Relaxed structures from a DFT study of these cases:
- a 2-atom Bi cluster on monolayer 1T-PtSe2
- a single Bi adatom on monolayer 1T-PtSe2
- a 3-atom Bi cluster on monolayer 1T-PtSe2
- a 4-atom Bi cluster on monolayer 1T-PtSe2
- a 5-atom Bi cluster on monolayer 1T-PtSe2
- a 6-atom Bi cluster on monolayer 1T-PtSe2

They can include metastable forms and reference structures, such as a clean host or a free molecule. Learned potentials proposed many of the starting structures, and made any amorphous part.

A slab (Bi3Pt16Se32, net moment 1 μB), relaxed in r2SCAN+rVV10:
51
Lattice="14.7368 0 0 7.3684 12.7624 0 0 0 21.2" pbc="T T F"
Se 3.754 2.07 1.936
Se 7.36 2.13 1.935
Se 11.07 2.13 1.994
Se 14.74 2.139 2.042
Se 5.52 5.321 2
Se 9.213 5.32 1.987
Se 12.878 5.323 2.023
Se 16.563 5.301 2.031
Se 7.365 8.511 2.01
Se 11.054 8.508 2.015
Se 14.722 8.523 1.98
Se 18.439 8.502 1.996
Se 9.205 11.702 2.013
Se 12.898 11.703 1.968
Se 16.589 11.704 1.977
Se 20.273 11.697 2.01
Pt 0.004 0.001 3.35
Pt 7.371 0.008 3.288
Pt 11.056 0.004 3.322
Pt 1.88 3.159 3.327
Pt 5.538 3.177 3.292
Pt 9.201 3.185 3.29
Pt 3.702 6.364 3.349
Pt 7.373 6.376 3.322
Pt 11.041 6.389 3.346
Pt 14.693 6.397 3.346
Pt 5.531 9.572 3.342
Pt 9.21 9.574 3.334
Pt 12.895 9.575 3.33
Pt 16.584 9.594 3.298
Pt 11.062 12.756 3.32
Pt 12.877 3.193 3.352
Se 5.543 1.065 4.624
Se 9.203 1.072 4.627
Se 3.71 4.221 4.65
Se 7.369 4.24 4.634
Se 16.542 7.471 4.599
Se 14.747 10.645 4.641
Se 1.869 1.054 4.66
Se 12.887 1.064 4.672
Se 11.021 4.259 4.669
Se 14.667 4.292 4.722
Se 5.539 7.438 4.665
Se 9.199 7.448 4.664
Se 12.882 7.452 4.695
Se 7.373 10.632 4.671
Se 11.055 10.637 4.66
Se 18.416 10.641 4.652
Bi 13.243 4.543 7.094
Bi 16.225 8.353 7.127
Bi 14.614 6.514 8.608

A slab (Bi3Pt16Se32, net moment 0.5 μB), relaxed in r2SCAN+rVV10:
51
Lattice="14.7368 0 0 7.3684 12.7624 0 0 0 21.2" pbc="T T F"
Se 7.418 8.483 1.946
Se 3.678 2.133 2.001
Se 7.371 2.14 1.987
Se 11.054 2.12 1.995
Se 14.739 2.128 2.007
Se 5.533 5.315 1.978
Se 9.208 5.316 1.958
Se 12.892 5.302 1.986
Se 16.577 5.33 2.02
Se 11.048 8.499 1.967
Se 14.759 8.499 2.02
Se 18.414 8.533 2.031
Se 9.206 11.706 1.998
Se 12.895 11.712 1.999
Se 16.571 11.673 2.042
Se 20.252 11.698 2.018
Pt -0.001 0 3.332
Pt 3.679 0.006 3.327
Pt 7.354 0.022 3.341
Pt 11.043 0.007 3.343
Pt 5.53 3.196 3.316
Pt 9.212 3.196 3.309
Pt 12.891 3.187 3.326
Pt 16.579 3.194 3.336
Pt 3.698 6.388 3.335
Pt 7.375 6.379 3.299
Pt 11.049 6.375 3.298
Pt 14.719 6.373 3.338
Pt 5.557 9.564 3.316
Pt 9.213 9.567 3.306
Pt 12.883 9.566 3.307
Pt 16.576 9.555 3.394
Se 7.372 4.263 4.635
Se 11.045 4.258 4.637
Se 5.559 7.441 4.645
Se 9.214 7.439 4.623
Se 12.868 7.449 4.645
Se 7.386 10.625 4.642
Se 11.051 10.632 4.64
Se 14.695 10.632 4.644
Se 1.842 1.065 4.658
Se 5.514 1.081 4.656
Se 9.202 1.081 4.671
Se 12.891 1.064 4.659
Se 14.727 4.248 4.659
Se 3.696 4.255 4.651
Se 16.584 7.41 4.69
Se 18.43 10.664 4.7
Bi 14.535 10.166 7.51
Bi 17.269 11.306 7.481
Bi 16.845 8.434 7.721

A slab (Bi3Pt16Se32), relaxed in r2SCAN+rVV10:
51
Lattice="14.7368 0 0 7.3684 12.7624 0 0 0 21.2" pbc="T T F"
Se 3.686 2.127 2.013
Se 7.375 2.118 2.022
Se 11.056 2.14 2.009
Se 14.734 2.119 2.017
Se 5.525 5.308 2.006
Se 9.215 5.334 1.976
Se 12.887 5.348 1.965
Se 16.58 5.309 2.001
Se 7.385 8.506 1.98
Se 11.053 8.509 1.965
Se 14.719 8.508 1.97
Se 18.424 8.493 1.988
Se 9.21 11.702 2.001
Se 12.887 11.702 1.994
Se 16.59 11.715 2.019
Se 20.251 11.708 2.023
Pt 1.841 3.189 3.337
Pt 5.529 3.187 3.34
Pt 9.215 3.209 3.33
Pt 12.897 3.214 3.321
Pt 3.683 6.373 3.329
Pt 7.371 6.383 3.318
Pt 11.051 6.389 3.308
Pt 14.731 6.385 3.309
Pt 5.544 9.547 3.318
Pt 9.217 9.57 3.314
Pt 12.888 9.572 3.309
Pt 16.564 9.553 3.309
Pt 7.374 12.754 3.345
Pt 11.052 12.761 3.332
Pt 14.727 12.751 3.344
Pt 11.052 0.019 3.377
Se 14.733 4.268 4.647
Se 9.214 7.445 4.637
Se 12.89 7.448 4.632
Se 16.574 7.443 4.647
Se 11.053 10.626 4.645
Se 18.416 10.584 4.613
Se 1.845 1.059 4.665
Se 5.522 1.056 4.665
Se 9.188 1.08 4.68
Se 12.92 1.082 4.678
Se 3.685 4.254 4.66
Se 7.376 4.263 4.653
Se 11.058 4.281 4.651
Se 5.527 7.438 4.654
Se 7.375 10.618 4.663
Se 14.731 10.611 4.655
Bi 18.326 10.388 7.475
Bi 12.644 0.026 7.64
Bi 9.781 0.3 7.728

A slab (Bi3Pt16Se32, net moment 1 μB), relaxed in r2SCAN+rVV10:
51
Lattice="14.7368 0 0 7.3684 12.7624 0 0 0 21.2" pbc="T T F"
Se 7.291 2.089 1.925
Se 12.898 11.702 1.928
Se 3.672 2.121 1.965
Se 11.053 2.149 2.049
Se 14.75 2.131 1.998
Se 5.529 5.323 2.004
Se 9.227 5.308 2.042
Se 12.901 5.328 2.037
Se 16.577 5.319 2.016
Se 7.36 8.502 2.008
Se 11.048 8.486 1.992
Se 14.742 8.504 1.989
Se 18.426 8.507 2.008
Se 9.203 11.692 1.975
Se 16.595 11.704 2.002
Se 20.25 11.695 2.009
Pt 1.847 3.192 3.33
Pt 5.512 3.182 3.301
Pt 9.164 3.169 3.325
Pt 3.688 6.381 3.334
Pt 7.367 6.376 3.341
Pt 14.749 6.389 3.347
Pt 9.212 9.568 3.313
Pt 12.895 9.582 3.285
Pt 16.577 9.572 3.321
Pt 20.26 9.569 3.34
Pt 7.385 12.749 3.313
Pt 11.057 12.754 3.279
Pt 14.723 12.757 3.287
Pt 12.926 3.222 3.366
Pt 11.061 6.399 3.363
Pt 18.397 12.754 3.357
Se 1.855 1.05 4.641
Se 5.518 1.05 4.608
Se 12.933 1.076 4.62
Se 7.341 4.234 4.646
Se 11.063 10.638 4.62
Se 14.724 10.641 4.628
Se 9.167 1.054 4.651
Se 3.69 4.249 4.654
Se 11.113 4.297 4.736
Se 14.757 4.268 4.699
Se 5.525 7.442 4.664
Se 9.206 7.456 4.667
Se 12.918 7.478 4.669
Se 16.587 7.456 4.661
Se 7.379 10.63 4.651
Se 18.409 10.626 4.669
Bi 12.091 5.383 7.104
Bi 13.826 0.872 7.168
Bi 13.146 3.221 8.615

A slab (Bi3Pt16Se32), relaxed in PBEsol:
51
Lattice="14.8016 0 0 7.4008 12.8186 0 0 0 21.2933" pbc="T T F"
Se 11.099 2.137 2.031
Se 14.807 2.138 2.05
Se 7.402 2.152 2.032
Se 5.553 5.34 2.03
Se 9.247 5.338 1.997
Se 12.942 5.326 2.025
Se 7.441 8.52 1.997
Se 11.094 8.534 2.006
Se 9.251 11.758 2.041
Se 12.956 11.764 2.048
Se 3.693 2.141 2.051
Se 16.651 5.357 2.075
Se 14.825 8.535 2.068
Se 18.503 8.56 2.074
Se 16.638 11.732 2.08
Se 20.342 11.747 2.055
Pt 0 0 3.343
Pt 3.697 0.005 3.345
Pt 11.093 0.011 3.348
Pt 5.552 3.208 3.335
Pt 9.252 3.211 3.324
Pt 12.948 3.203 3.333
Pt 7.407 6.405 3.317
Pt 11.095 6.403 3.311
Pt 5.581 9.606 3.334
Pt 9.255 9.609 3.316
Pt 12.936 9.604 3.32
Pt 7.39 0.025 3.361
Pt 16.651 3.209 3.356
Pt 3.718 6.414 3.361
Pt 14.78 6.4 3.359
Pt 16.656 9.604 3.402
Se 1.848 1.067 4.641
Se 5.54 1.086 4.645
Se 12.948 1.072 4.635
Se 3.712 4.272 4.644
Se 7.405 4.28 4.622
Se 11.093 4.275 4.617
Se 14.786 4.265 4.645
Se 5.585 7.473 4.638
Se 9.256 7.472 4.607
Se 12.918 7.479 4.631
Se 7.42 10.673 4.624
Se 11.099 10.675 4.623
Se 14.761 10.67 4.631
Se 9.251 1.085 4.654
Se 16.661 7.457 4.68
Se 18.516 10.714 4.67
Bi 17.399 11.263 7.411
Bi 14.689 10.106 7.465
Bi 17.035 8.378 7.57

A slab (Bi3Pt16Se32), relaxed in rev-vdW-DF2:
51
Lattice="14.8747 0 0 7.4374 12.8819 0 0 0 21.3984" pbc="T T F"
Se 11.157 2.15 2.019
Se 14.879 2.148 2.039
Se 3.712 2.151 2.038
Se 7.437 2.173 2.014
Se 5.585 5.362 2.016
Se 9.295 5.37 1.988
Se 13.012 5.357 2.019
Se 7.477 8.56 1.985
Se 11.148 8.573 1.993
Se 14.893 8.577 2.046
Se 9.294 11.815 2.028
Se 13.015 11.821 2.028
Se 20.445 11.805 2.043
Se 16.732 5.378 2.055
Se 18.599 8.603 2.051
Se 16.723 11.791 2.055
Pt 9.298 3.228 3.343
Pt 7.444 6.436 3.338
Pt 11.151 6.434 3.334
Pt 9.299 9.655 3.336
Pt 12.999 9.651 3.333
Pt -0.001 -0.001 3.364
Pt 3.714 0.004 3.362
Pt 7.426 0.026 3.366
Pt 11.147 0.011 3.362
Pt 5.579 3.224 3.357
Pt 13.014 3.22 3.356
Pt 16.733 3.224 3.373
Pt 3.732 6.445 3.37
Pt 14.859 6.434 3.376
Pt 16.738 9.649 3.406
Pt 5.608 9.652 3.351
Se 1.858 1.073 4.693
Se 5.569 1.086 4.692
Se 9.293 1.085 4.7
Se 13.009 1.075 4.686
Se 3.728 4.297 4.691
Se 7.442 4.301 4.675
Se 11.149 4.297 4.672
Se 14.865 4.289 4.698
Se 5.607 7.508 4.684
Se 9.301 7.509 4.661
Se 12.988 7.517 4.681
Se 16.743 7.493 4.718
Se 7.453 10.723 4.675
Se 11.154 10.727 4.672
Se 14.834 10.728 4.663
Se 18.602 10.769 4.717
Bi 17.463 11.386 7.526
Bi 14.699 10.258 7.56
Bi 17.028 8.492 7.749

A slab (Bi3Pt16Se32, net moment 0.4 μB), relaxed in PBEsol:
51
Lattice="14.8016 0 0 7.4008 12.8186 0 0 0 21.2933" pbc="T T F"
Se 3.707 2.128 2.021
Se 7.369 2.125 2.03
Se 14.832 2.139 2.021
Se 12.962 5.365 2.03
Se 11.098 8.537 2.022
Se 14.8 8.548 2.021
Se 9.251 11.748 2.02
Se 16.641 11.741 2.044
Se 12.975 11.766 1.979
Se 11.084 2.13 2.091
Se 5.553 5.344 2.059
Se 9.248 5.324 2.077
Se 16.65 5.34 2.058
Se 7.391 8.539 2.055
Se 18.507 8.545 2.056
Se 20.332 11.75 2.067
Pt 1.853 3.211 3.343
Pt 5.543 3.201 3.342
Pt 12.986 3.228 3.328
Pt 11.107 6.427 3.34
Pt 14.807 6.41 3.345
Pt 9.254 9.614 3.326
Pt 12.95 9.624 3.296
Pt 16.645 9.61 3.337
Pt 7.421 12.812 3.323
Pt 11.111 12.811 3.301
Pt 14.792 12.814 3.326
Pt 9.211 3.185 3.378
Pt 3.701 6.409 3.351
Pt 7.398 6.407 3.362
Pt 20.348 9.612 3.361
Pt 18.469 12.797 3.385
Se 1.853 1.075 4.632
Se 5.542 1.055 4.618
Se 13.014 1.104 4.615
Se 3.702 4.27 4.643
Se 11.168 4.306 4.646
Se 9.258 7.487 4.641
Se 12.966 7.484 4.637
Se 16.651 7.482 4.641
Se 7.412 10.686 4.636
Se 11.112 10.685 4.603
Se 14.785 10.679 4.617
Se 9.211 1.048 4.662
Se 7.373 4.267 4.66
Se 14.785 4.273 4.676
Se 5.548 7.476 4.653
Se 18.484 10.661 4.661
Bi 14.391 1.215 6.99
Bi 12.159 5.434 6.979
Bi 13.427 3.407 8.529

A slab (Bi3Pt16Se32, net moment 0.2 μB), relaxed in rev-vdW-DF2:
51
Lattice="14.8747 0 0 7.4374 12.8819 0 0 0 21.3984" pbc="T T F"
Se 3.726 2.138 2.007
Se 7.401 2.133 2.014
Se 14.907 2.147 2.003
Se 5.579 5.37 2.048
Se 13.023 5.396 2.02
Se 16.734 5.369 2.044
Se 7.426 8.578 2.039
Se 11.153 8.579 2.005
Se 14.875 8.588 2.01
Se 18.596 8.585 2.043
Se 9.301 11.804 1.999
Se 13.033 11.825 1.971
Se 16.723 11.801 2.03
Se 20.432 11.801 2.04
Se 11.143 2.15 2.074
Se 9.293 5.351 2.064
Pt 9.299 9.661 3.339
Pt 13.014 9.671 3.315
Pt 7.459 12.869 3.328
Pt 11.163 12.875 3.323
Pt 14.865 12.879 3.346
Pt 1.863 3.223 3.357
Pt 5.571 3.217 3.361
Pt 9.255 3.201 3.393
Pt 13.055 3.25 3.351
Pt 3.719 6.44 3.372
Pt 7.434 6.438 3.381
Pt 14.879 6.446 3.365
Pt 11.162 6.463 3.359
Pt 16.727 9.659 3.356
Pt 20.448 9.658 3.375
Pt 18.561 12.862 3.393
Se 13.073 1.095 4.644
Se 1.859 1.071 4.676
Se 5.569 1.061 4.669
Se 9.261 1.055 4.71
Se 3.719 4.288 4.694
Se 7.412 4.287 4.71
Se 11.223 4.333 4.7
Se 14.871 4.303 4.715
Se 5.575 7.514 4.704
Se 9.302 7.527 4.69
Se 13.027 7.529 4.686
Se 16.732 7.521 4.693
Se 7.449 10.736 4.678
Se 11.164 10.735 4.653
Se 14.858 10.733 4.667
Se 18.578 10.717 4.707
Bi 14.252 1.01 7.137
Bi 12.157 5.393 7.117
Bi 13.308 3.257 8.659

A slab (Bi4Pt16Se32), relaxed in r2SCAN+rVV10:
52
Lattice="14.7368 0 0 7.3684 12.7624 0 0 0 21.2" pbc="T T F"
Se 3.697 2.124 2.012
Se 7.356 2.121 2.011
Se 11.065 2.12 1.961
Se 14.726 2.124 1.965
Se 5.526 5.318 2.007
Se 9.26 5.296 1.964
Se 12.898 5.307 1.97
Se 16.537 5.306 1.971
Se 7.37 8.518 2.002
Se 11.048 8.514 2.022
Se 14.74 8.514 2.026
Se 18.417 8.517 2.007
Se 9.219 11.689 2.013
Se 12.893 11.696 2.024
Se 16.569 11.687 2.017
Se 20.26 11.714 1.976
Pt 3.684 0 3.345
Pt 7.367 0 3.346
Pt 11.051 0.002 3.314
Pt 14.736 0.004 3.31
Pt 9.222 3.184 3.305
Pt 12.894 3.186 3.299
Pt 16.567 3.188 3.307
Pt 7.381 6.38 3.297
Pt 11.067 6.371 3.315
Pt 14.724 6.372 3.321
Pt 18.411 6.38 3.305
Pt 20.263 9.595 3.32
Pt 5.528 3.192 3.354
Pt 9.208 9.573 3.351
Pt 12.894 9.571 3.351
Pt 16.581 9.57 3.356
Se 1.831 1.07 4.647
Se 12.894 1.068 4.628
Se 11.061 4.242 4.631
Se 14.727 4.243 4.636
Se 3.662 4.265 4.641
Se 7.395 4.267 4.639
Se 5.527 1.06 4.679
Se 9.22 1.07 4.651
Se 9.198 7.428 4.66
Se 12.893 7.435 4.662
Se 16.588 7.427 4.667
Se 5.524 7.496 4.666
Se 7.36 10.648 4.662
Se 11.05 10.637 4.675
Se 14.738 10.636 4.678
Se 18.43 10.648 4.666
Bi 7.09 8.124 7.245
Bi 18.739 8.177 7.228
Bi 6.971 5.237 7.739
Bi 4.015 5.287 7.734

A slab (Bi4Pt16Se32), relaxed in r2SCAN+rVV10:
52
Lattice="14.7368 0 0 7.3684 12.7624 0 0 0 21.2" pbc="T T F"
Se 3.678 2.114 1.956
Se 7.33 2.092 1.963
Se 11.058 2.123 2.009
Se 14.746 2.114 1.973
Se 5.529 5.331 2.007
Se 9.211 5.316 2.007
Se 12.905 5.313 2
Se 16.576 5.331 2.007
Se 7.36 8.501 2.017
Se 14.741 8.503 2.019
Se 18.42 8.509 2.023
Se 11.056 8.562 1.966
Se 9.207 11.711 1.962
Se 12.886 11.707 1.967
Se 16.587 11.701 2.026
Se 20.247 11.698 2.02
Pt 3.679 0.001 3.296
Pt 1.846 3.186 3.302
Pt 5.517 3.181 3.304
Pt 9.201 3.182 3.302
Pt 12.917 3.181 3.323
Pt 3.685 6.38 3.344
Pt 11.061 6.392 3.298
Pt 14.739 6.38 3.347
Pt 5.526 9.572 3.348
Pt 9.211 9.586 3.315
Pt 12.895 9.589 3.314
Pt 16.579 9.573 3.349
Pt 7.368 12.761 3.318
Pt 14.721 12.756 3.319
Pt 11.052 0.005 3.359
Pt 7.369 6.378 3.354
Se 1.847 1.063 4.627
Se 5.509 1.06 4.633
Se 3.683 4.239 4.644
Se 7.364 4.226 4.641
Se 9.235 7.453 4.644
Se 11.051 10.65 4.634
Se 9.197 1.084 4.668
Se 12.907 1.069 4.673
Se 11.105 4.237 4.672
Se 14.748 4.243 4.66
Se 5.523 7.446 4.681
Se 12.877 7.441 4.662
Se 16.579 7.442 4.674
Se 7.377 10.642 4.658
Se 14.728 10.639 4.662
Se 18.422 10.636 4.68
Bi 10.93 2.534 7.235
Bi 12.471 5.217 7.17
Bi 8.47 4.083 7.719
Bi 9.931 6.65 7.662

A slab (Bi4Pt16Se32), relaxed in r2SCAN+rVV10:
52
Lattice="14.7368 0 0 7.3684 12.7624 0 0 0 21.2" pbc="T T F"
Se 3.689 2.122 2.013
Se 7.374 2.122 2.003
Se 11.056 2.135 2.015
Se 14.75 2.128 2.026
Se 9.214 5.31 2.014
Se 12.891 5.313 2.02
Se 16.57 5.343 1.986
Se 5.519 5.379 1.958
Se 7.365 8.51 1.981
Se 11.057 8.502 2.019
Se 14.729 8.498 1.998
Se 18.432 8.527 1.952
Se 9.198 11.684 1.996
Se 12.889 11.685 2.002
Se 16.586 11.701 1.977
Se 20.253 11.709 1.982
Pt 11.049 0 3.323
Pt 1.852 3.209 3.338
Pt 5.538 3.211 3.301
Pt 9.21 3.188 3.345
Pt 12.899 3.188 3.348
Pt 7.364 6.389 3.317
Pt 11.05 6.376 3.349
Pt 14.736 6.381 3.338
Pt 18.416 6.407 3.302
Pt 9.202 9.563 3.326
Pt 12.895 9.568 3.342
Pt 16.581 9.572 3.298
Pt 20.263 9.579 3.302
Pt 7.36 12.746 3.333
Pt 11.051 12.741 3.327
Pt 14.743 12.749 3.319
Se 5.534 1.022 4.65
Se 3.711 4.281 4.635
Se 5.521 7.46 4.629
Se 16.584 7.459 4.641
Se 18.418 10.628 4.63
Se 1.842 1.046 4.655
Se 9.206 1.052 4.659
Se 12.892 1.052 4.662
Se 11.054 4.248 4.673
Se 7.358 4.263 4.655
Se 14.745 4.261 4.673
Se 9.199 7.443 4.662
Se 12.898 7.442 4.668
Se 7.36 10.621 4.655
Se 11.041 10.623 4.68
Se 14.753 10.627 4.653
Bi 12.852 12.256 7.214
Bi 2.628 0.215 7.493
Bi 3.479 3.096 7.658
Bi 6.259 2.319 7.972

A slab (Bi4Pt16Se32), relaxed in r2SCAN+rVV10:
52
Lattice="14.7368 0 0 7.3684 12.7624 0 0 0 21.2" pbc="T T F"
Se 3.694 2.123 2.005
Se 7.359 2.122 2.004
Se 11.061 2.121 1.962
Se 14.729 2.121 1.962
Se 5.526 5.323 2.01
Se 9.249 5.306 1.969
Se 12.895 5.313 1.968
Se 16.543 5.307 1.97
Se 7.366 8.516 2.015
Se 11.049 8.515 2.021
Se 14.74 8.515 2.022
Se 18.422 8.516 2.014
Se 9.217 11.688 2.014
Se 12.895 11.695 2.02
Se 16.571 11.689 2.013
Se 20.263 11.701 1.987
Pt 3.685 -0.001 3.34
Pt 7.367 0 3.341
Pt 11.053 0.004 3.313
Pt 14.737 0.003 3.313
Pt 5.527 3.191 3.343
Pt 9.22 3.187 3.303
Pt 12.895 3.187 3.293
Pt 16.57 3.187 3.303
Pt 7.38 6.377 3.31
Pt 11.064 6.374 3.316
Pt 14.726 6.373 3.316
Pt 18.41 6.378 3.311
Pt 12.894 9.572 3.35
Pt 20.262 9.591 3.336
Pt 9.209 9.572 3.353
Pt 16.58 9.572 3.353
Se 1.834 1.072 4.645
Se 9.219 1.072 4.645
Se 12.894 1.071 4.627
Se 11.061 4.244 4.629
Se 14.728 4.244 4.63
Se 3.662 4.258 4.64
Se 7.391 4.258 4.64
Se 5.526 1.063 4.671
Se 9.204 7.427 4.665
Se 12.895 7.434 4.66
Se 16.585 7.428 4.665
Se 5.524 7.485 4.677
Se 11.051 10.638 4.675
Se 14.738 10.637 4.674
Se 7.365 10.651 4.669
Se 18.424 10.652 4.669
Bi 7.077 8.175 7.281
Bi 18.731 8.18 7.264
Bi 4.053 5.303 7.872
Bi 6.993 5.296 7.874

A slab (Bi4Pt16Se32), relaxed in r2SCAN+rVV10:
52
Lattice="14.7368 0 0 7.3684 12.7624 0 0 0 21.2" pbc="T T F"
Se 3.688 2.114 2.021
Se 7.367 2.119 2.015
Se 11.054 2.129 2.007
Se 14.747 2.124 2.011
Se 5.525 5.341 1.976
Se 9.213 5.311 2.003
Se 12.895 5.313 2.003
Se 16.581 5.344 1.973
Se 7.366 8.508 1.986
Se 11.053 8.509 2.008
Se 14.743 8.505 1.985
Se 18.426 8.522 1.965
Se 9.214 11.696 2.009
Se 12.886 11.7 2.022
Se 16.571 11.709 1.999
Se 20.249 11.7 1.985
Pt 11.049 0 3.327
Pt 5.532 3.202 3.32
Pt 9.212 3.189 3.336
Pt 12.899 3.189 3.333
Pt 16.584 3.203 3.324
Pt 7.367 6.382 3.317
Pt 11.053 6.378 3.33
Pt 14.74 6.383 3.319
Pt 18.422 6.398 3.301
Pt 9.205 9.566 3.328
Pt 12.897 9.565 3.33
Pt 16.583 9.572 3.306
Pt 20.262 9.575 3.31
Pt 14.736 12.758 3.344
Pt 22.097 12.751 3.324
Pt 11.051 12.751 3.354
Se 3.696 4.276 4.64
Se 5.524 7.451 4.635
Se 16.585 7.451 4.634
Se 18.421 10.63 4.64
Se 1.822 1.046 4.664
Se 5.525 1.063 4.678
Se 9.211 1.062 4.665
Se 12.893 1.056 4.653
Se 7.367 4.263 4.652
Se 11.056 4.253 4.657
Se 14.745 4.261 4.651
Se 9.206 7.44 4.651
Se 12.899 7.44 4.651
Se 7.361 10.628 4.656
Se 11.039 10.613 4.675
Se 14.75 10.619 4.656
Bi 12.855 12.12 7.418
Bi 9.935 12.496 7.46
Bi 3.212 2.628 7.74
Bi 5.618 1.76 9.113

A slab (Bi4Pt16Se32), relaxed in r2SCAN+rVV10:
52
Lattice="14.7368 0 0 7.3684 12.7624 0 0 0 21.2" pbc="T T F"
Se 3.686 2.129 2.01
Se 7.366 2.129 2.01
Se 11.046 2.131 1.984
Se 14.743 2.131 1.984
Se 5.526 5.317 2.016
Se 9.208 5.319 2.01
Se 12.895 5.343 1.988
Se 16.582 5.318 2.01
Se 7.368 8.505 2.01
Se 11.053 8.51 2
Se 14.736 8.509 2
Se 18.421 8.505 2.01
Se 9.233 11.686 1.988
Se 12.895 11.698 2
Se 16.556 11.686 1.988
Se 20.263 11.691 1.984
Pt 1.84 3.189 3.332
Pt 5.526 3.19 3.34
Pt 9.212 3.189 3.332
Pt 12.895 3.195 3.298
Pt 3.684 6.381 3.34
Pt 7.369 6.381 3.34
Pt 11.053 6.386 3.327
Pt 14.737 6.385 3.328
Pt 5.526 9.574 3.331
Pt 9.214 9.57 3.328
Pt 12.895 9.572 3.326
Pt 16.575 9.57 3.329
Pt 7.372 12.76 3.298
Pt 11.056 12.76 3.328
Pt 14.734 12.76 3.329
Pt 18.417 12.76 3.298
Se 1.834 1.055 4.648
Se 9.219 1.055 4.649
Se 12.894 1.063 4.601
Se 11.063 4.252 4.648
Se 14.725 4.251 4.649
Se 7.371 10.647 4.648
Se 18.418 10.646 4.648
Se 5.526 1.061 4.662
Se 3.68 4.251 4.664
Se 7.373 4.251 4.664
Se 5.526 7.45 4.663
Se 9.213 7.446 4.661
Se 12.895 7.447 4.653
Se 16.577 7.446 4.662
Se 11.055 10.634 4.654
Se 14.735 10.634 4.654
Bi 14.428 1.898 7.79
Bi 11.442 2 7.799
Bi 20.215 12.126 7.825
Bi 12.913 1.115 10.259

A slab (Bi4Pt16Se32), relaxed in r2SCAN+rVV10:
52
Lattice="14.7368 0 0 7.3684 12.7624 0 0 0 21.2" pbc="T T F"
Se 3.684 2.129 2.008
Se 7.368 2.13 2.008
Se 11.047 2.13 1.991
Se 14.742 2.13 1.99
Se 5.526 5.318 2.011
Se 9.208 5.317 2.009
Se 12.894 5.338 1.988
Se 16.581 5.317 2.008
Se 7.366 8.507 2.009
Se 11.055 8.509 1.997
Se 14.735 8.51 1.998
Se 18.423 8.507 2.008
Se 9.228 11.688 1.989
Se 12.895 11.697 1.998
Se 16.562 11.689 1.989
Se 20.263 11.693 1.991
Pt 1.841 3.19 3.333
Pt 5.526 3.191 3.336
Pt 9.211 3.19 3.334
Pt 12.895 3.195 3.306
Pt 3.684 6.381 3.336
Pt 7.368 6.381 3.336
Pt 11.053 6.384 3.326
Pt 14.736 6.384 3.326
Pt 5.526 9.573 3.334
Pt 9.213 9.57 3.326
Pt 12.895 9.572 3.326
Pt 16.576 9.571 3.326
Pt 7.372 12.76 3.307
Pt 11.055 12.761 3.326
Pt 14.735 12.761 3.326
Pt 18.418 12.761 3.307
Se 12.895 1.064 4.612
Se 14.728 4.256 4.65
Se 1.839 1.055 4.65
Se 5.526 1.062 4.658
Se 9.213 1.056 4.651
Se 3.682 4.253 4.661
Se 7.37 4.253 4.662
Se 11.062 4.256 4.651
Se 5.526 7.447 4.662
Se 9.213 7.446 4.658
Se 12.895 7.446 4.651
Se 16.577 7.446 4.658
Se 7.375 10.642 4.651
Se 11.054 10.635 4.651
Se 14.736 10.635 4.651
Se 18.416 10.642 4.651
Bi 11.396 0.223 7.874
Bi 14.378 0.158 7.88
Bi 12.942 2.773 7.894
Bi 12.9 1.035 10.329

A slab (Bi4Pt16Se32, net moment 0.2 μB), relaxed in PBEsol:
52
Lattice="14.8016 0 0 7.4008 12.8186 0 0 0 21.2933" pbc="T T F"
Se 11.111 2.129 1.999
Se 14.792 2.13 1.999
Se 5.55 5.325 2.031
Se 9.323 5.32 2.01
Se 12.952 5.341 2.026
Se 16.58 5.321 2.012
Se 7.403 8.562 2.033
Se 18.499 8.561 2.034
Se 20.352 11.768 2.012
Se 3.717 2.135 2.067
Se 7.384 2.135 2.067
Se 11.099 8.546 2.082
Se 14.804 8.545 2.082
Se 9.263 11.737 2.061
Se 12.951 11.746 2.076
Se 16.64 11.737 2.061
Pt 11.102 0.003 3.322
Pt 14.801 0.003 3.321
Pt 9.267 3.199 3.325
Pt 12.952 3.199 3.304
Pt 16.636 3.199 3.326
Pt 7.409 6.407 3.282
Pt 18.494 6.406 3.284
Pt 20.352 9.645 3.321
Pt 5.55 3.208 3.384
Pt 11.121 6.398 3.351
Pt 14.783 6.398 3.352
Pt 9.245 9.614 3.37
Pt 12.952 9.613 3.376
Pt 16.657 9.614 3.37
Pt 11.1 12.817 3.365
Pt 14.802 12.817 3.364
Se 1.836 1.073 4.634
Se 9.264 1.073 4.634
Se 12.952 1.074 4.603
Se 3.674 4.306 4.621
Se 7.427 4.306 4.62
Se 11.118 4.253 4.623
Se 14.785 4.253 4.623
Se 5.551 7.534 4.634
Se 9.204 7.459 4.65
Se 7.388 10.691 4.648
Se 18.515 10.691 4.648
Se 5.551 1.058 4.672
Se 12.951 7.473 4.67
Se 16.699 7.459 4.651
Se 11.095 10.682 4.666
Se 14.808 10.683 4.666
Bi 7.123 8.175 7.073
Bi 18.785 8.176 7.074
Bi 4.075 5.293 7.591
Bi 7.032 5.292 7.589
